Calculated properties

We ran DFT-r2SCAN on the (100) face of Li$_{4}$MgO$_{3}$ [Pbcn, orthorhombic] (remark: on (100), nearest to Li and O) and found that its kinetic barrier to dissociative adsorption of H$_{2}$ gas with the r2SCAN meta-GGA is 0.13 eV and its E$_{TS}$(H$_{2}$ dissociation, r²SCAN) is 0.13 eV.